We ran r2SCAN on polar o-phase (Pca21) Hf0.5Zr0.5O2 containing uncompensated O vacancies at a site concentration of 3.12% ((001) film, biaxial strain ε = -2%, one Hf16Zr16O62 quasirandom cell, lowest-lying unconstrained +P to −P path found, 32 f.u.) (remark: not checked against measurements; a path that begins at a vacancy wasn't tried) and found that its switching barrier is 32.9 meV per formula unit.
We ran r²SCAN molecular dynamics on the recoil ejection of Hf from the surface of amorphous HfO2 surface with 6.7 nm⁻² OH, modified by OH→Cl replacement at 1.7 nm⁻² (kick along the outward normal to the Hf atom, which has 6 Hf-O and 1 Hf-Cl bonds to the surface and lies 3.57 Å below the highest atom, 1.19 nm² cell at 0 K, one trajectory after a recoil of 12.68 eV, the departing fragment being the kicked atoms with any ligands that hung on them, less any that have broken away) (remark: may be off, as the trajectory didn't conserve energy well; a learned potential made the glass) and found that its magnetic moment within the departing fragment's atomic spheres (at 293.36 fs) is 0.00 μB, its magnetic moment within the departing fragment's atomic spheres (at 351.57 fs) is 0.00 μB, its magnetic moment within the departing fragment's atomic spheres (at 439.08 fs) is 0.00 μB, its magnetic moment within the departing fragment's atomic spheres (at 550.73 fs) is 0.00 μB and its magnetic moment within the departing fragment's atomic spheres (at 613.55 fs) is 0.00 μB.
When NH3(ads) on PF3-precovered Mo(110) with a PF3 areal density of 3.6 × 10^14 cm⁻² (surface cell area 1.12 nm²) is calculated with rev-vdW-DF2, the net Bader charge on the adsorbate is 0.13 e, the work function change on adsorption is -0.27 eV and the highest harmonic wavenumber of the adsorbate is 3421 cm-1.
We ran r2SCAN on cation–anion co-doped tetragonal HfO2 (P42/nmc) with La on 3.12% of cation sites and H on 1.56% of anion sites (stress-free, Hf31LaO63H SQS supercell, one configuration) (remark: the same calculation in r2SCAN+rVV10 missed its lab check) and found that its energy relative to the polar Pca21 phase is 82.0 meV per formula unit.
When F-adsorbed W(100) (θ = 7.5 F/nm², initially adsorbate-free surface) (0.80 nm² surface cell) is calculated with r²SCAN+rVV10 (remark: r2SCAN+rVV10's magnetism here may be an artefact), the number of broken back bonds in the cell is 0.
When Ir(acac)3* → Ir(acac)2* + acac* on Si-precovered Ir(111) (7.4 Si/nm²) (1.61 nm² cell, acac: acetylacetonate) is calculated with RPBE//rev-vdW-DF2 (remark: DFT didn't follow the whole path), the activation barrier from the adsorbed reactant is 1.26 eV and the energy of the transition state relative to the gas-phase reactant is 1.13 eV.
We ran r²SCAN ΔSCF on r²SCAN+rVV10 geometries on a Cl atom (in Cl3Hf; bonded to Hf; Cl-Hf 2.37 Å) of the adsorbed product of the step HfCl4 → HfCl3* + Cl* on bare alpha-quartz SiO2 (0001) with a siloxane (Si–O–Si) bridged termination (adsorbed at a surface density of 0.70 × 10¹⁴ per cm²) (remark: its lab check passed, but had no case like this; the product may have lower forms) and found that its core-level Cl 2p3/2 binding energy (from the vacuum level of the adsorbate-free surface, calibrated to one measured line) is 204.14 eV.
When a Co substitutional on Ti (Co_Ti) in anatase TiO2 (charge -1, spin 2, about Cs symmetry, nucleus: O with 2 Ti at 1.87 to 1.88 Å and 1 Co at 2.09 Å, 2.09 Å from the atom with the most spin) is calculated with HSE06, the principal ¹⁷O hyperfine value (smallest in size) is -7.25 MHz, the principal ¹⁷O hyperfine value (middle in size) is -7.99 MHz, the principal ¹⁷O hyperfine value (largest in size) is -19.7 MHz and the core-polarization part of the isotropic ¹⁷O hyperfine coupling is 3.20 MHz.